Calculated properties

r²SCAN run on Cl2 Li1 O4 Sb3 [Amm2], (110)-oriented surface, 7.5 Å thick film finished: E_vac − E_CBM = 3.2 eV
GGA-PBEsol run on In1 N1 Sc2 [P6₃/mmc], (101̄0)-oriented surface, 8.4 Å thick film finished: surface energy γ = 1.8 J m-2
r²SCAN run on SnSi2GeSe8 [C2] finished: θD from the mean sound velocity = 189.5 K
r²SCAN+SOC run on Ag5 Pt1 [P4/mmm], (110)-oriented surface, 8.0 Å thick film (remark: doubtful: it includes the strain energy of another functional's geometry) finished: surface energy γ = 1.2 J m-2
GGA-PBEsol run on Al1 As1 In3 P3 [Pmm2], neutral Al vacancy, vs. pure elements, 32 atoms/cell (remark: doubtful) finished: formation enthalpy = 4.8 eV
SCAN+rVV10 run on Al3 Ba1 Pd2 [P6/mmm] finished: D(E) averaged from about 0.4 eV below to about 0.4 eV above EF = 0.601 states/eV per atom
r²SCAN+D4 run on B2 N1 P1 [P4̄m2], neutral P on the N site, vs. pure elements, 64 atoms/cell finished: formation enthalpy = 1.4 eV
MS1 run on Al1 N7 Sc5 Y1 [Cm] finished: computed largest energy gap near the Fermi level = 0.621 eV, computed E_gap (HOMO-LUMO) = 0.621 eV
SevenNet-0 (machine-learned potential) run on C1 N5 Nb1 Zr5 [P4/mmm], neutral N vacancy (next to 1 Nb and 5 Zr), vs. pure elements, 48 atoms/cell finished: formation enthalpy = 3.0 eV
rev-vdW-DF2 run on Au1 Mg3 N1 [Pm3̄m], neutral Au vacancy, supercell of 40 atoms finished: D(E) averaged from about 0.4 eV below to about 0.4 eV above EF = 0.302 states/eV per atom
r²SCAN run on Ca1 Mo1 O6 Te1 [P4̄2₁m] finished: electron band mass = 1.49 mₑ
r²SCAN+rVV10 run on Ge1 Li1 Lu1 Pd1 [F4̄3m], Ca atom occupying a Lu lattice site, 1 of 8 replaced finished: substitution energy E_sub = 0.7 eV
HSE run on In12 Sc1 Sr3 [P4/mmm] finished: D(E) averaged from about 0.4 eV below to about 0.4 eV above EF = 0.422 states/eV per atom
r²SCAN+D3(BJ)-ATM run on Au3 Ca2 Ga4 In1 [P4̄m2], neutral Ca on the Au site (5-fold site), vs. pure elements, 30 atoms/cell finished: formation enthalpy = 2.2 eV
r²SCAN+D3(BJ)-ATM run on beta-SeO₂ [Pmc2₁], Cu atom occupying a Se lattice site (site 1 of 2), 1 of 16 replaced (remark: doubtful: the cell's symmetry or starting geometry may have kept it from a lower structure) finished: substitution energy E_sub = 3.0 eV
r²SCAN+SOC run on C2 Mo1 U1 [Pnma], (001)-oriented surface, 5.5 Å thick film (remark: doubtful: it includes the strain energy of another functional's geometry) finished: surface energy γ = 3.1 J m-2
r²SCAN run on La1 O1 Se2 V1 [C2/m], Co atom occupying a vanadium lattice site (12-fold site), 1 of 6 replaced finished: D(E) averaged from about 0.4 eV below to about 0.4 eV above EF = 0.289 states/eV per atom, spin polarization around the Fermi energy = 81.23 %, net spin magnetic moment per cell = 12.5 μ_B, largest single-site spin moment (m_max) = 2.503 μ_B
r²SCAN run on Ti5Ga [P2/m] finished: D(E) averaged from about 0.4 eV below to about 0.4 eV above EF = 1.181 states/eV per atom
r²SCAN run on Ru2 Y3 Zn1 [P4/mmm], (110)-oriented surface, 9.6 Å thick film finished: E_vac − EF = 3.6 eV
DD-RSH-CAM run on hexagonal YGaO₃ [P6₃cm], Al atom occupying a Ga lattice site, 1 of 6 replaced finished: computed largest energy gap near the Fermi level = 6.315 eV, computed E_gap (HOMO-LUMO) = 6.315 eV
LDA run on Pb2 S1 Sn1 Te2 [P3̄m1], (112̄0)-oriented surface, 6.6 Å thick film (remark: doubtful: it includes the strain energy of another functional's geometry) finished: surface energy γ = 0.6 J m-2
GGA-PBEsol run on GaAl3P3As [Amm2], neutral Ga-on-Al antisite (next to 1 As and 3 P), 32-atom cell finished: computed largest energy gap near the Fermi level = 1.159 eV, computed E_gap (HOMO-LUMO) = 1.159 eV
r²SCAN run on C1 Co1 La2 Mg1 [P4/mmm], neutral Co vacancy, supercell of 30 atoms finished: mean outward NN displacement Δr around the defect = 0.253 angstrom, largest displacement magnitude among host-lattice atoms = 0.253 angstrom
GGA-PBEsol run on CoPd4Al5 [P4/mmm], (110) surface, 8.5 Å film finished: mean nearest-neighbour distance = 2.522 angstrom, z_max − z_min of the slab's atomic positions = 6.427 angstrom, shortest interatomic distance d_min = 2.352 angstrom